Simulation summary

tetragonal In2GeTe [I-42d] by a learned potential, at 300 K with vibrations, on a structure that the potential relaxed and DFT didn't -> volume at 300 K with vibrations by a learned potential 31.88 Å³ per atom
monoclinic Cd3Te2Se [Cc] by r²SCAN+rVV10 -> magnetic moment 0.00 μB per atom
Sc6S5 [C2/m] by r2SCAN meta-GGA -> shear modulus 52 GPa, Young's modulus 133 GPa
rhombohedral Na4Pt3O8 [R-3m] by r2SCAN meta-GGA -> density 7.07 g/cm³, energy above competing phases 42 meV/atom, cohesive energy 4.09 eV/atom
tetragonal PbZrO4 [I4_1/a] by HSE06 hybrid DFT -> calculated least direct gap 2.97 eV
tetragonal YZnSn2 [P4/nmm] by the RPA on a reaction (on r²SCAN's orbitals, with some energies from r²SCAN) (remark: from its rivals) -> energy given off on taking up N2 by the RPA 2.99 eV per molecule
orthorhombic ErNiRu [Imma] by r2SCAN meta-GGA -> volume 16.0 Å³ per atom
monoclinic BaHg8 [C2/m] by r2SCAN meta-GGA -> magnetic moment 0.00 μB per atom
tetragonal Li2CaI4 [P4_122] by diffusion Monte Carlo on cohesion (with LDA's fixed nodes, against r²SCAN) -> correction by diffusion Monte Carlo to the cohesive energy 0.07 eV per atom
Sr5(BO3)3Br [C2221] by diffusion Monte Carlo on cohesion (with LDA's fixed nodes) -> cohesive energy by diffusion Monte Carlo 5.97 eV per atom
monoclinic ScGa7N8 [Cm], (010) facet by r2SCAN meta-GGA -> surface energy 2.53 J/m²
cubic Ag3ZrTe4 [P-43m] by the RPA on the volume (on r²SCAN's orbitals) -> volume by the RPA 31.97 Å³ per atom
rhombohedral Na2SiTeO6 [R3], (0001) facet by r2SCAN meta-GGA -> surface energy 0.41 J/m²
antiperovskite Mn3NiN [Pm-3m] by r²SCAN+DMFT at 600 K with a fixed double counting, paramagnetic -> paramagnet's gap by DMFT 0.0 eV, largest instantaneous local moment along one axis by DMFT 3.23 μB, paramagnet's largest lasting local moment along one axis by DMFT 2.89 μB
LiSrCl3 [R3c] by r2SCAN meta-GGA -> volume 24.7 Å³ per atom
BaAl(BO3)F2 [P63/m] by r2SCAN meta-GGA -> formation energy -3.45 eV per atom